Calculated properties

- W₂O₅ in C2/c: r2SCAN+U mass density 9.04 g/cm3
- RbOH·2H₂O in P4mm: r2SCAN+rVV10 mass density 2.69 g/cm3, decomposition energy (negative if stable) -11 meV atom⁻¹, cohesive energy of the solid 3.60 eV/atom
- HfTa2V6 in Imma: GGA-PBE mass density 10.06 g/cm3, cohesive energy of the solid 6.17 eV/atom, density of states at the Fermi level 1.87 per eV per atom
- α-Al₂O₃ in R3̄c: r²SCAN mass density 3.99 g/cm3, decomposition energy (negative if stable) -314 meV atom⁻¹, cohesive energy of the solid 6.45 eV/atom; vs expt.: density = 4 g/cm³ (corundum, 298 K), cohesive energy = 731 kcal/mol, or 6.34 eV per atom (corundum)
- TiNb₄ in I4/m: GGA-PBEsol mass density 8.05 g/cm3, density of states at the Fermi level 1.61 per eV per atom
- Ba₂TaMoO₆ in P6₃/mmc, nonmagnetic calculation: r²SCAN mass density 7.80 g/cm3, cohesive energy of the solid 6.37 eV/atom, density of states at the Fermi level 0.481 per eV per atom
- Y₂NiSi₃ in P6/mmm: r²SCAN mass density 4.81 g/cm3, decomposition energy (negative if stable) -20 meV atom⁻¹, cohesive energy of the solid 5.38 eV/atom, density of states at the Fermi level 0.37 per eV per atom
- LiClO₄·H₂O in C2: r2SCAN+rVV10 mass density 1.96 g/cm3, cohesive energy of the solid 3.22 eV/atom
- Li3Zn4Fe3O10 in Pm: r2SCAN+U mass density 4.46 g/cm3, decomposition energy (negative if stable) 28 meV atom⁻¹
- Mg₂ZnN₂ in P3m1: r²SCAN mass density 4.16 g/cm3, cohesive energy of the solid 3.48 eV/atom
- Mn₂FeGe in F4̄3m: r²SCAN mass density 7.68 g/cm3, decomposition energy (negative if stable) 88 meV atom⁻¹, cohesive energy of the solid 3.80 eV/atom, density of states at the Fermi level 0.59 per eV per atom
- Y2Ti2O5S2 in I4/mmm: GGA-PBE mass density 4.19 g/cm3, decomposition energy (negative if stable) -30 meV atom⁻¹, cohesive energy of the solid 6.61 eV/atom